First-principles data

According to PBE+D3(BJ), a neutral vacant nickel site in rhombohedral NiBrI (space group R3m) (24-site supercell) has an average outward displacement of the defect's nearest neighbors of 0.051 Å and a largest host-atom relaxation distance of 0.144 Å.